{"formula": "Pb(111) on ZrO2(110) (polar orthorhombic hafnia structure)", "xc": "r²SCAN+rVV10", "remark": "this method failed a lab check: a work of adhesion's change between two substrates", "work of separation [J/m²]": 0.670, "work of adhesion (limited to the metal's work of cohesion) [J/m²]": 0.674, "equilibrium wetting angle θeq [deg]": 63.3}